Computed values

r²SCAN-D4//ωB97X-D3(BJ) run on gaseous GaMeF2, name: difluoro(methyl)gallium (remark: this method's mean absolute error is over its lab check's limit) finished: vertical ionization energy = 11.71 eV
HSE run on θ-Al2O3 (space group C2/m), vacancy–vacancy defect pair (V_O–V_Al), in its lowest form at each charge (remark: the supercell may bias an open shell's anisotropy; not checked against measurements) finished: lowest principal value of the elastic dipole (positive if it expands the crystal) (charge +1, Fermi level at the valence band top) = -5.3 eV, middle principal value of the elastic dipole (positive if it expands the crystal) (charge +1, Fermi level at the valence band top) = -0.8 eV, highest principal value of the elastic dipole (positive if it expands the crystal) (charge +1, Fermi level at the valence band top) = 3.2 eV
r²SCAN + Boltzmann transport with a constant mean free path run on safflorite (CoAs2) (space group Pnnm), r2SCAN structure, axes c < a < b (remark: not checked against measurements) finished: transverse orbital magnetoresistance Δρ/ρ (averaged over three axes, with field times mean free path at 100 T nm) = 0.29 %, transverse orbital magnetoresistance Δρ/ρ (averaged over three axes, with field times mean free path at 1000 T nm) = 14 %, longitudinal orbital magnetoresistance Δρ/ρ (averaged over three axes, with field times mean free path at 100 T nm) = 0.19 %, longitudinal orbital magnetoresistance Δρ/ρ (averaged over three axes, with field times mean free path at 1000 T nm) = 11 %
GGA-PBEsol run on AlCo (space group Pm-3m), isolated [111] nanowire with a diameter of 1.06 nm, made, 38 atoms per repeat, as Al19Co19, 300 K, current along the wire, by projection on atomic spheres finished: share of the ballistic conductance (on the undercoordinated atoms) = 76.0 %
r²SCAN+rVV10 run on wurtzite Al0.75Sc0.25N with Mg on 8.33% of the cation sites and Hf on 8.33% of the cation sites, stress-free, one quasi-random Al28Sc12Hf4Mg4N48 cell (remark: this method missed its lab check) finished: electromechanical coupling kt² = 24.6 %
r²SCAN+rVV10//rev-vdW-DF2 run on reaction Ti(N(CH3)2)2CpN* → Ti(N(CH3)2)2(Cp)* + N* on N/Ti-terminated TiN(100) (remark: the same calculation in rev-vdW-DF2 missed its lab check; a much lower path may exist; DFT didn't follow the whole path) finished: activation barrier from the adsorbed reactant = 2.59 eV
TASK on r²SCAN geometries run on SiGe (F-43m) with N replacing 1.56% of the Si atoms (3.7×10²⁰ cm⁻³), ordered alloy, periodic array of neutral dopants, at the undoped r2SCAN lattice, no spin-orbit coupling (remark: not checked against measurements) finished: energy of the conduction valley at L relative to the band edge (undoped host) = 0.541 eV, change on doping in the energy of the conduction valley at L relative to the band edge = 0.026 eV
optB88-vdW//rev-vdW-DF2 run on adsorbed CH3C(C)C(C)CH3 on Ru(10-11) (remark: the same calculation in rev-vdW-DF2 missed its lab check) finished: formation energy (against CH4(g) and H2(g)) = 3.77 eV
ωB97M-V//ωB97X-D3(BJ) run on gaseous InO(OH), name: hydroxooxoindium (remark: not checked against measurements; spin-contaminated) finished: anion vertical detachment energy = 2.74 eV
ωB97X-D3(BJ) run on gaseous SiMe2(NHMe)⁻, singlet, anion of: dimethyl(methylamido)silicon finished: Hirshfeld charge on the Si atom = -0.15 e, least positive Hirshfeld charge on one methyl ligand = -0.28 e, most positive Hirshfeld charge on one methyl ligand = -0.27 e, Hirshfeld charge on the methylamido ligand = -0.30 e
DFT-LDA run on rock salt GaN with In on 4.17% of the cation sites, stress-free, one quasi-random Ga46In2N48 cell (remark: the same calculation in HSE06 missed its lab check) finished: calculated band gap (counting any defect levels) = 0.5 eV
HSE run on N dangling bond (backed by two Si) near the interface of Si3N4 on the polar faces of GaN, 3.4 Å into the amorphous Si3N4 from interface 2, the N face, (000-1), of GaN against Si3N4 (remark: one site in one model; this method missed its lab check) finished: isotropic N-14 hyperfine coupling of the atom with the most spin (charge state 0) = 34.7 MHz
GGA-PBEsol run on cobalt-doped tetragonal HfO2 (space group P42/nmc) with Co on 6.25% of its cation sites and compensating vacancies on 3.12% of its O sites, stress-free, one quasi-random Hf30Co2O62 cell (remark: the same calculation in r2SCAN+rVV10 missed its lab check; the tetragonal cell is distorted, and is tetragonal only on average) finished: mean static permittivity (at fixed strain) = 35.6, lowest principal static permittivity (at fixed strain) = 20.9, middle principal static permittivity (at fixed strain) = 32.8, highest principal static permittivity (at fixed strain) = 53.1
HSE06 on r²SCAN geometries run on non-crystalline In–Ga–Zn oxide with [In]:[Ga]:[Zn] = 4:1:1, O atom (bonded to 3 In at 2.08 to 2.13 Å), defect-free, quenched sample 3 (remark: such values missed their lab check; a learned potential made the glass) finished: quadrupole coupling C_Q of ¹⁷O = 5.68 MHz
ωB97M-V/SMD//B3LYP-D4 run on the aqueous oxidation of the Ge-Si bond of Ge(SiH3)(OH)2-SiH3 (a cluster model of SiGe) by H2O2 with HF, 3 further explicit waters, etchant at 1 mol/L, its parts already together, multistep oxidation (remark: this method missed its lab check; no saddle was found, so a constrained structure stands in for it) finished: electronic energy of the fourth transition state relative to the separated reactants (Si-O forms) = -44.5 kJ/mol
HSE06 on r²SCAN geometries run on amorphous InGaZnO4 of low density (5.24 g/cm³), O atom (bonded to 2 Ga and 1 Zn; 2.57 Å from the defect) at interstitial H (charge -1; as a hydroxyl; nearest metals Ga at 2.4 Å, Zn at 2.5 Å, Ga at 2.6 Å, Zn at 2.6 Å and Zn at 3.0 Å) (remark: such values missed their lab check; a learned potential made the glass; metals trap two of the electrons, and in HSE06 such forms are almost never as stable as charge +1; includes a lasting rearrangement of the glass) finished: quadrupole coupling C_Q of ¹⁷O = 4.78 MHz
r²SCAN run on beta-Si3N4 (space group P63/m), C on Si's site next to a vacancy of N, in its lowest form at each charge (remark: not checked against measurements) finished: lowest principal value of the elastic dipole (positive if it expands the crystal) (charge +3, Fermi level at the valence band top) = -20.6 eV, middle principal value of the elastic dipole (positive if it expands the crystal) (charge +3, Fermi level at the valence band top) = -0.6 eV, highest principal value of the elastic dipole (positive if it expands the crystal) (charge +3, Fermi level at the valence band top) = 10.9 eV
rev-vdW-DF2 run on Ir(CH2CHCH2)2* + H* → Ir(CH2CHCH2)* + CH3CHCH2* step on the (110) surface of IrAl with mixed Al/Ir termination (remark: this method puts whole depositions too far uphill; a bond is so stretched that an adsorbate may be little more than its pieces) finished: reaction energy (each species adsorbed separately) = -0.07 eV
HSE run on α-GeTe (space group R3m), interstitial Si (remark: a lower state may be missing; spin-orbit coupling matters here, and is left out; may be too deep; a charge may not be stable; a less sure level; this method missed its lab check) finished: transition level above valence band (+2/-1) = 0.26 eV, transition level below conduction band (+2/-1) = 0.47 eV
PBE0-D3(BJ)/SMD//B3LYP-D4 run on wet chemical oxidation of the Si-Si bond in silicon (cluster model Si(SiH3)3-SiH3) by aqueous HO2⁻, 3 further explicit waters, etchant at 1 mol/L, multistep oxidation (remark: this method missed its lab check; the change with temperature is unreliable) finished: log10 of the Eyring rate per bond in s⁻¹ (80 °C, 1 mol/L of etchant) = 4.4
ωB97M-V//ωB97X-D3(BJ) run on gaseous InClBr2, name: dibromochloroindium finished: change in the cation's energy on relaxing from the neutral's geometry = -0.74 eV, change in the anion's energy on relaxing from the neutral's geometry = -1.25 eV
PBEsol on r²SCAN geometries run on added Tl atom in organosilicate glass (SiCOH), methyl-to-silicon ratio 2:3, charge 0, mean over cells' lowest sites (remark: not checked against measurements; the glass is a bond-switching model) finished: solution energy (against bulk Tl) = 2.12 eV, solution energy (against a free Tl atom) = -0.27 eV
ωB97M-V//ωB97X-D3(BJ) run on gas-phase abstraction reaction of ScBr3 with SiH3 to give ScBr2 and SiH3Br (remark: this method missed its lab check on activation energies; the saddle lies below the separated products) finished: activation enthalpy at 298 K (from separated reactants, doublet path) = -36.7 kJ/mol
r²SCAN run on ZnO, Li–S defect pair (Li_i–S_O), charge +1 finished: Bader charge of Zn (one atom 3.3 Å from the defect's centre) = 1.21 e, Bader charge of Zn (mean over 2 atoms 3.5 Å from the defect's centre) = 1.25 e, Bader charge of O (one atom 4.0 Å from the defect's centre) = -1.27 e
LC-ωPBE-D3(BJ)/SMD//B3LYP-D4 run on aqueous cleavage of the Ge-Ge bond of GeH2(GeH3)-GeH3 (a cluster model of germanium) by two HF, 3 further explicit waters, etchant at 1 mol/L, its parts already together, direct path with no adduct (remark: this method missed its lab check; ωB97M-V's barriers for Ge and SiGe are far above those from measured etch rates) finished: Gibbs energy barrier at 25 °C (largest rise from the reactants or any minimum reached first) = 175.0 kJ/mol, log10 of the Eyring rate per bond in s⁻¹ (25 °C, 1 mol/L of preassociated etchant) = -17.9
rev-vdW-DF2 run on an adlayer of atomic O on Si-terminated HfSi(210) (axes b < c < a), 1.07 nm² cell finished: work function (13.1 per nm²) = 5.75 eV, mean Bader charge per adsorbate (13.1 per nm²) = -1.43 e, work function (15.0 per nm²) = 5.82 eV, mean Bader charge per adsorbate (15.0 per nm²) = -1.44 e
rev-vdW-DF2 run on RhCl adsorbed on the Rh(111) surface precovered with 6.0 × 10^14 N atoms/cm², 1.01 nm² cell (remark: the layer has a lower arrangement that the search missed) finished: shortest bond from adsorbate Rh to surface Rh = 2.52 Å, shortest bond from adsorbate Cl to surface Rh = 2.44 Å, Rh-Cl bond length within the adsorbate = 2.44 Å
scalar-relativistic r²SCAN run on Be + Y system (two neutral atoms in free space), lowest electronic state found, spin-unrestricted finished: expectation value of S² (2.4 Å apart) = 3.81
B2GP-PLYP-D3(BJ)//ωB97X-D3(BJ) run on gaseous Co(SiH3)(CO)2, name: dicarbonyl(silyl)cobalt (remark: not checked against measurements; a ground state's spin is unsure) finished: vertical ionization energy = 8.28 eV, vertical electron affinity = 0.98 eV
r²SCAN run on layered hexagonal (held flat) Al0.83Sc0.17N with Ga on 50% of the cation sites, stress-free, one quasi-random Ga24Al16Sc8N48 cell (remark: not checked against measurements) finished: energy relative to the wurtzite phase = 295.6 meV per formula unit
r²SCAN+rVV10 run on Au single atom on defective free-standing 1H-MoS2 monolayer with one missing Mo atom, where it lands finished: Bader charge of Au = 0.20 e, Hirshfeld moment of Au = 0.08 μB, net spin moment = 1 μB, shortest Au-S distance = 2.36 Å, shortest Au-Mo distance = 3.02 Å
scalar-relativistic LDA run on As + Ba system (two neutral atoms in free space), lowest electronic state found, head-on collision, by centre-of-mass energy (remark: not checked against measurements) finished: distance of closest approach (at 1000 eV) = 0.674 Å, distance of closest approach (at 3000 eV) = 0.4751 Å